DFT results

1. gaseous butanethiol (BuSH), S atom (bonded to H and C), isolated molecule: r2SCAN+rVV10 length of the S–H bond 1.34 Å, length of the S–C bond 1.82 Å
2. bare α-Al2O3(0001), S atom (bonded to H and C, and to Al of the surface) of intact adsorbed EtSH, coverage 0.73 per nm²: r2SCAN+rVV10 length of the S–H bond 1.35 Å, length of the S–C bond 1.84 Å, d(S–Al_surf) 2.41 Å, height h above the top non-H atom of the adsorbate-free slab 2.7 Å
3. pristine AlN (101̄0) facet, S atom (bonded to H and C, and to Al of the surface) of intact adsorbed EtSH, coverage 1.08 per nm²: r2SCAN+rVV10 (remark: at best metastable, as a reacted form is lower) length of the S–H bond 1.35 Å, length of the S–C bond 1.84 Å, d(S–Al_surf) 2.43 Å, height h above the top non-H atom of the adsorbate-free slab 2.2 Å
4. adsorbate-free Mo(110), S atom (bonded to H and C, and to 2 Mo of the surface) of intact adsorbed EtSH, coverage 0.89 per nm²: r2SCAN+rVV10 (remark: at best metastable, as a reacted form is lower) length of the S–H bond 1.36 Å, length of the S–C bond 1.84 Å, d(S–Mo_surf) 2.43 Å, height h above the top non-H atom of the adsorbate-free slab 2.0 Å
5. bare Co(0001), S atom (bonded to H and C, and to 2 Co of the surface) of intact adsorbed MeSH, coverage 1.19 per nm²: r2SCAN+rVV10 (remark: at best metastable, as a reacted form is lower) length of the S–H bond 1.36 Å, length of the S–C bond 1.82 Å, d(S–Co_surf) 2.20 Å, height h above the top non-H atom of the adsorbate-free slab 1.9 Å
6. pristine TiN (100) facet, S atom (bonded to H and C, and to Ti of the surface) of intact adsorbed PhSH, coverage 0.86 per nm²: r2SCAN+rVV10 length of the S–H bond 1.35 Å, length of the S–C bond 1.77 Å, d(S–Ti_surf) 2.71 Å, height h above the top non-H atom of the adsorbate-free slab 2.6 Å
7. bare Ru(0001), S atom (bonded to H and C, and to 2 Ru of the surface) of intact adsorbed HexSH, coverage 0.99 per nm²: r2SCAN+rVV10 (remark: at best metastable, as a reacted form is lower) length of the S–H bond 1.36 Å, length of the S–C bond 1.85 Å, shortest adsorbate–surface S–Ru distance 2.30 Å, longest adsorbate–surface S–Ru bond 2.34 Å, height h above the top non-H atom of the adsorbate-free slab 1.9 Å
8. clean (1̄11) face of ZrO₂ in the monoclinic phase, S atom (bonded to H and C, and to Zr of the surface; donating an H bond to O) of intact adsorbed EtSH, coverage 0.75 per nm²: r2SCAN+rVV10 length of the S–H bond 1.37 Å, length of the S–C bond 1.82 Å, d(S–Zr_surf) 2.82 Å, H-to-acceptor separation in the H bond donated to oxygen 1.88 Å, height h above the top non-H atom of the adsorbate-free slab 1.6 Å
9. pristine RuAl (110) facet, S atom (bonded to H and C, and to 2 Ru of the surface) of intact adsorbed BuSH, coverage 1.00 per nm²: r2SCAN+rVV10 (remark: at best metastable, as a reacted form is lower) length of the S–H bond 1.36 Å, length of the S–C bond 1.85 Å, shortest adsorbate–surface S–Ru distance 2.29 Å, longest adsorbate–surface S–Ru bond 2.30 Å, height h above the top non-H atom of the adsorbate-free slab 1.9 Å
10. adsorbate-free W(110), S atom (bonded to H and C, and to 2 W of the surface) of intact adsorbed MeSH, coverage 0.88 per nm²: r2SCAN+rVV10 (remark: at best metastable, as a reacted form is lower) length of the S–H bond 1.36 Å, length of the S–C bond 1.82 Å, d(S–W_surf) 2.43 Å, height h above the top non-H atom of the adsorbate-free slab 2.0 Å
11. p(2×2)-O/Ir(111) (0.25 ML, fcc hollow), S atom (bonded to H and C, and to Ir of the surface) of intact adsorbed MeSH, coverage 0.98 per nm²: r2SCAN+rVV10 length of the S–H bond 1.35 Å, length of the S–C bond 1.81 Å, d(S–Ir_surf) 2.32 Å, height h above the top non-H atom of the adsorbate-free slab 1.2 Å
12. pristine InP (110) facet, S atom (bonded to H and C, and to In of the surface) of intact adsorbed EtSH, coverage 0.68 per nm²: r2SCAN+rVV10 length of the S–H bond 1.35 Å, length of the S–C bond 1.83 Å, d(S–In_surf) 2.73 Å, height h above the top non-H atom of the adsorbate-free slab 1.7 Å